At the CHGNet 0.3.0 (machine-learned potential) level, YRhIn<sub>2</sub> in Cmcm ((100) biaxial strain, ε = -0.8%) shows a strain energy of 0.285 meV atom⁻¹ and an average in-plane normal stress (+ tensile, − compressive) of -0.299 GPa.